Calculated properties

At the AFQMC on the volume (against r2SCAN+rVV10) level, RbAlP in C2/m shows an auxiliary-field quantum Monte Carlo correction to the volume of -0.2 %.